We ran HSE06@PBE on a two-dimensional (2D) nanosheet of Ga1 In1 S1 Se1 in R3m (layer number N = 1) and found that its computed band gap Eg is 2.72 eV.